First-principles data

According to HSE06, nitrogen incorporated in place of oxygen in an amorphous In-Ga-O network (In-to-Ga ratio of 1 to 1) (at an O site originally bonded to Ga at 1.88 Å, Ga at 1.93 Å, In at 2.17 Å, Fermi level at the conduction band minimum, against ½N2 and ½O2) (remark: a learned potential made the glass; not checked against measurements, and a related check on crystals missed; a single hole may be bound too weakly; one site in one model) has a ΔE_f (charge 0) of 4.97 eV. At the HISS level, H_i near the o-Hf0.5Zr0.5O2(100)/a-Al2O3 interface (2.5 Å into the amorphous Al2O3 from interface 2, bonded to 1 O at charge +1, bonded to 2 Al at charge -1, Fermi level at the VBM of orthorhombic Hf0.5Zr0.5O2, against H2 molecules) (remark: one site in one model; not checked against measurements) shows a ΔE_f, charge state +1 of -4.00 eV, a ΔE_f, charge state 0 of 2.79 eV and a ΔE_f, charge state -1 of 5.19 eV. At the HSE06 level, an N vacancy near the interface of Si3N4 on Si(111) (5.1 Å into the amorphous Si3N4 from interface 2, at a site bonded to 3 Si, Fermi level at the VBM of Si, against N2 molecules) (remark: one site in one model; not converged with the cell's size; not checked against measurements) shows a ΔE_f, charge state +1 of 1.49 eV, a ΔE_f, charge state 0 of 3.33 eV and a ΔE_f, charge state -1 of 3.89 eV. At the RPBE//rev-vdW-DF2 level, cyclo-CH2CH2CH2CH2CH2CH adsorbed on Rh(111) (remark: the same calculation in rev-vdW-DF2 missed its lab check) shows a ΔE_form (ref. CH4(g) and H2(g)) of 5.90 eV. According to optB88-vdW//rev-vdW-DF2, incoming O atom adsorbed on Mo(110) with 6.2 Br per nm² already on the surface (1.12 nm² cell) (remark: the same calculation in rev-vdW-DF2 missed its lab check on clean surfaces) has a ΔE_form (ref. H2O(g) and H2(g)) of -1.67 eV and a ΔΔE_ads vs. clean surface (positive = weaker binding) of 0.24 eV. At the r2SCAN level, H_i near the a-Hf0.5Zr0.5O2/a-SiO2 interface (4.5 Å into the amorphous Hf0.5Zr0.5O2 from interface 1, bonded to 1 O at charge +2, bonded to 1 Hf + 1 Zr at charge -2, Fermi level at the VBM of amorphous Hf0.5Zr0.5O2, against H2 molecules) (remark: one site in one model; its depth differs with its charge; not checked against measurements) shows a ΔE_f, charge state -1 of 3.41 eV. According to optB88-vdW//rev-vdW-DF2, NH2 adsorbed on Ir(211) (remark: the same calculation in rev-vdW-DF2 missed its lab check) has a ΔE_form (ref. NH3(g) and H2(g)) of -1.29 eV. According to rev-vdW-DF2, CH3C(O)CHC(CH2)O adsorbed on Si-terminated CoSi2(111) (remark: this method missed its lab check) has a ΔE_form with CH4, H2O and H2 gases as the energy reference of 4.35 eV.